DFT results

According to HSE06 ΔSCF on r2SCAN+rVV10 geometries, a Mo atom (in C5MoO5; bonded to 5 C, and to O of the surface) of the adsorbed product of the step Mo(CO)6 → Mo(CO)5* + CO on hydroxylated monoclinic HfO2(-111) surface (2.3 terminal OH/nm², 2.3 bridging OH/nm²) (at a coverage of 0.76/nm²) (remark: its lab check passed, but had no case like this; its calibration, in a metal, may not carry over; the product may have lower forms; less sure for a transition metal in a compound) has a core-level Mo 3d5/2 binding energy (from the vacuum level of the adsorbate-free surface, calibrated to one measured line) of 233.61 eV. According to r2SCAN ΔSCF on r2SCAN+rVV10 geometries, an O atom (in C2H4O; bonded to C, and to 2 Al of the surface) of reacted MeCHO (bonded to the surface, from which H2O came loose) on a-Al2O3 with OH coverage of 7.2 nm⁻² (at a coverage of 0.90/nm²) (remark: one small patch, and a learned potential made the glass; the surface is metastable, as it has a lower form; other products may be lower) has a core-level O 1s binding energy (from the vacuum level of the adsorbate-free surface, calibrated to one measured line) of 536.96 eV, a core-level O 1s binding-energy shift (relative to the substrate's own line) of 0.93 eV, an initial-state part of the O 1s shift (relative to the substrate's own line) of 0.97 eV and a final-state (screening) part of the O 1s shift (relative to the substrate's own line) of -0.04 eV. At the PBEsol (partly with r2SCAN force constants) + T-matrix and Boltzmann transport level, a Ca-on-In substitution in InAs (defects of charge -1 at 1 × 10²⁰ cm⁻³, no scattering by free electrons or holes) (remark: the same calculation in r2SCAN missed its lab check on dopants that give free carriers; the defect's scattering is probably a little low; the host's gap nearly or wholly closes in this functional) shows a reduction of the lattice thermal conductivity at 300 K of 54 % and an added thermal resistivity at 300 K of 57 m K/kW. At the rev-vdW-DF2 level, the reaction HiPr-amd* → iPr-amd* + H* on Al/Co-terminated CoAl(110) (HiPr-amd: N,N'-diisopropylacetamidine, iPr-amd: N,N'-diisopropylacetamidinate) (remark: this method missed its lab check) shows an energy of the transition state relative to the gas-phase reactant of -1.01 eV. According to HSE06-D3(BJ)//r2SCAN+rVV10 with a CCSD(T) cluster correction, the etch step (*O)3Si(CH3) + HF(g) + HF(g) → (*O)2SiF(CH3) + *OH + HF(g) (HF breaking the Si-O back bond, with a second HF as the proton's relay) on SiO2 (amorphous, Si-CH3 coverage 4.1 nm⁻²) (Si center with bond distances of 1.61, 1.64 and 1.66 Å to O and 1.84 Å to C before reaction, 1.66 Å bond cleaved, 1.45 nm² simulation cell) (remark: not checked against measurements; may include the release of crowding strain; one patch of a glass that a learned potential made; one site of one small amorphous model) has a reaction energy (from the separated reactants to the separated products) of -1.56 eV and a reaction energy (from the separated reactants to the adsorbed products, before desorption) of -1.86 eV. According to rev-vdW-DF2, the elementary step RhCl(CO)2* + H* → Rh(CO)2* + HCl* on Rh(211) (remark: this method missed its lab check; probably too high; no saddle, and the path may rise further; a reactant or product has no intact minimum) has an energy of the proposed path's top above the separately adsorbed reactants of 1.95 eV. At the r2SCAN on r2SCAN+rVV10 geometries level, a C atom (bonded to 3 H and N; one of 2 alike) of intact adsorbed HNMe2 on clean C54-TiSi2(001) slab (at a coverage of 0.64/nm²) (remark: the thin slab distorts; the surface is metastable, as it has a lower form) shows a Bader charge of C (ground state) of 0.27 e, a Bader charge of C (with the core hole, counting its charge) of -0.82 e, an adsorbate's gain of Bader electrons with the core hole (which overstates the charge transfer) of 0.33 and a range of the initial-state C 1s shifts over the like atoms (highest less lowest) of 0.08 eV. According to LC-ωPBE-D3(BJ)/SMD//B3LYP-D4, the aqueous cleavage of the Sc-O bond of Sc(OH)2(H2O)-OSc(OH)2(H2O) (a cluster model of Sc2O3) by HF2⁻ (3 further explicit waters, etchant at 1 mol/L, a path on which the metal first binds the new group) (remark: this method missed its lab check; includes the metal's uptake of water; the metal may hold too few waters; forms with a further bridge, which can be much lower, were left out) has a Gibbs energy of the reactant complex relative to the separated reactants (25 °C) of -44.6 kJ/mol, a Gibbs energy of the first transition state relative to the separated reactants (Sc-F forms, 25 °C) of -12.1 kJ/mol, a Gibbs energy of the first intermediate relative to the separated reactants (with the bond whole and a new group other than water on the metal, 25 °C) of -97.4 kJ/mol, a Gibbs energy of the second transition state relative to the separated reactants (Sc-F forms, 25 °C) of -62.0 kJ/mol, a Gibbs energy of the second intermediate relative to the separated reactants (with the bond whole and a new group other than water on the metal, 25 °C) of -123.8 kJ/mol and a Gibbs energy of the third transition state relative to the separated reactants (2 H transfers, 25 °C) of -87.5 kJ/mol. At the optB88-vdW//PBE0-D3(BJ) level, the gas-phase reaction BHI2 → BI2 + H (remark: not checked against measurements) shows a reaction enthalpy at 298 K of 411.8 kJ/mol. According to rev-vdW-DF2 on r2SCAN+rVV10 geometries, single tin atom on free-standing graphene with a four-atom vacancy centred on one C with its three neighbours, its 6 edge atoms each bonded to one H (remark: not checked against measurements) has a barrier to pass through the sheet from where it lands of 1.42 eV. According to r2SCAN+rVV10, SiMe3(NHSiMe3) adsorbed on amorphous InGaZnO4 with 6.9 OH per nm² (undissociated, 0.86 molecules/nm²) (remark: not checked against measurements; one small patch, and a learned potential made the glass; the surface is metastable, as it has a lower form) has an adsorption energy (negative if bound) of -1.34 eV. According to ωB97M-V//ωB97X-D3(BJ), the gas-phase dissociative ionization e⁻ + RhCp(C2Me2) → Rh(C2Me2) + Cp⁺ + 2 e⁻ (C2Me2: 2-butyne) (remark: not checked against measurements) has a thermochemical threshold energy at 0 K of 12.02 eV. According to rev-vdW-DF2, atomic O adsorbed on Ru(0001) precovered with 1.3 dmpd per nm² (1.59 nm² cell, dmpd: 2,4-dimethylpentadienyl) (remark: this method missed its lab check on clean surfaces) has a formation energy (against H2O(g) and H2(g)) of -0.59 eV. At the PBE0-D3(BJ) on r2SCAN+rVV10 geometries level, the reaction Si-O + H2O → Si-OH + H-O of one molecule with one Si-O bond in glassy phosphosilicate network of composition Si32P4O74 with 0.125 P atoms per Si (for one 1.63 Å Si–O bond chosen for its low-energy transition state, attacked Si coordinated by 4 O, leaving O by 2 Si, Si–O–Si angle 126°) (remark: barely checked against measurements; the glass is a bond-switching model; probably about 0.2 eV too low, to judge by coupled cluster on molecules) shows a transition-state energy (relative to the free gas and the empty glass) of 0.37 eV and an activation barrier (from the molecule's lowest state beside the bond) of 0.71 eV. According to LC-ωPBE-D3(BJ)/SMD//B3LYP-D4 with no outer waters, the aqueous equilibrium [InF4(H2O)2]⁻ + F⁻ ⇌ [InF5(H2O)]²⁻ + H2O (remark: the same calculation in ωB97M-V/SMD missed its lab check; the method's mean absolute error on like measurements is 8.8 log units) has a log10 of the binding constant at 25 °C of 10.1. According to r2SCAN + transition-state theory with a kT/h prefactor, an O vacancy near the interface of Al2O3 on GaN(0001) (4.8 Å into the amorphous Al2O3 from interface 1, the Ga face, (0001), of GaN against Al2O3, total charge +1, reaction: H in the O vacancy → the vacancy + H on a nearby anion) (remark: one path at one site in one model; not checked against measurements) has a log10 of the zero-point-corrected forward rate per second (at 125 °C) of -12.1, a log10 of the zero-point-corrected forward rate per second (at 400 °C) of -1.6, a log10 of the zero-point-corrected reverse rate per second (at 125 °C) of 0.8 and a log10 of the zero-point-corrected reverse rate per second (at 400 °C) of 6.0. At the ωB97M-V//ωB97X-D3(BJ) level, the gas-phase reaction Hf(CH3O)3Cp + SiH3NHSiH3 → Hf(N(SiH3)2)(CH3O)2Cp + CH3OH (second reactant: a molecular model of an imide bridge; surface modeled: silicon nitride) (remark: not checked against measurements) shows a reaction enthalpy at 298 K of 34.8 kJ/mol, a Gibbs energy of reaction at 100 °C and 1 bar of 47.8 kJ/mol, a Gibbs energy of reaction at 200 °C and 1 bar of 50.6 kJ/mol, a Gibbs energy of reaction at 300 °C and 1 bar of 53.4 kJ/mol and a Gibbs energy of reaction at 400 °C and 1 bar of 56.0 kJ/mol. At the harmonic transition-state theory on r2SCAN+rVV10//rev-vdW-DF2 level, the reaction acac* → CH3CCHC(CH3)O* + O* on Co/Si-terminated CoSi(100) (acac: acetylacetonate) (remark: the same calculation in rev-vdW-DF2 missed its lab check on barriers; the barrier may be too low, as DFT didn't follow the whole path; the slab's lower magnetic state isn't used) shows a log10 of the forward rate constant in s⁻¹ (200 °C) of 3.3, a log10 of the forward rate constant in s⁻¹ (300 °C) of 4.8, a log10 of the forward rate constant in s⁻¹ (400 °C) of 5.9 and a log10 of the backward rate constant in s⁻¹ (300 °C, per site at unit coverages) of 4.2. According to PBEsol on r2SCAN geometries, a Li-on-Ti substitution in TiAl3 (space group I4/mmm) (Δμ_i ≤ 0 and vacancy E_f ≥ 0 as the only bounds on the rich limits, no limits from other compounds) (remark: not checked against measurements) has a solution energy (Ti-rich, Li from bulk Li) of 1.55 eV and a solution energy (Al-rich, Li from bulk Li) of -0.06 eV. According to PBE0-D3(BJ)/SMD//B3LYP-D4, the aqueous cleavage of the Si-O bond of Si(C3H7)(OH)2-OSiH3 (a cluster model of a low-k film or a silane's monolayer) by HF2⁻ (1 M etchant, 3 more waters treated explicitly, associative channel) (remark: this method missed its lab check; a lower path may exist) has a Gibbs energy barrier at 25 °C (largest rise from the reactants or any minimum reached first) of 67.8 kJ/mol and a log10 of the Eyring rate per bond in s⁻¹ (25 °C, 1 mol/L of etchant) of 0.9. At the LDA level, the zinc blende phase of Al0.83Sc0.17N with 4.17% of the cations and 4.17% of the N atoms removed to form compensating vacancies (relaxed lattice parameters and positions (zero stress), one Al38Sc8N46 SQS, no configurational averaging) shows a lattice constant a of 4.428 Å. At the r2SCAN+rVV10 level, an inhibitor layer of imidazole (bound by imidazole → C3H3N2* + ½ H2) on Mo(110) (clean surface) (simulation cell cross-section 1.54 nm²) (remark: this method missed its lab check on layers' densities and losses) shows a reaction energy per added molecule (from 3.9 to 4.6 per nm²) of -1.21 eV, a reaction energy per added molecule (from 4.6 to 5.2 per nm²) of -1.24 eV, a reaction energy per added molecule (from 5.2 to 5.9 per nm²) of -0.71 eV and a reaction energy per added molecule (from 5.9 to 6.5 per nm²) of 0.24 eV. According to LDA, the anatase polymorph of TiO2 doped substitutionally with 1 La (for Ti) and interstitially with 1 Li per 8 formula units (space group P1, lowest-energy configuration sampled, fully relaxed at zero pressure, a ≤ b in the parent anatase frame, single domain, strain held fixed, 0 K) (remark: the same calculation in r2SCAN+rVV10 missed its lab check; the cell is polar, so this may be a frozen ferroelectric's response) has a lowest principal static permittivity of 23.7, a middle principal static permittivity of 34.8 and a highest principal static permittivity of 53.3. At the HSE06 level, a B interstitial in 4H-SiC (space group P6_3mc) (M_tot = 1 μ_B at q = 0, M_tot = 0 μ_B at q = -1) (remark: one charge is never the lowest (negative U); such energies were too low in their lab check) shows a vertical photoionization energy (electron release from charge -1) of 1.59 eV and a vertical emission energy if radiative (hole capture at charge -1) of 1.55 eV.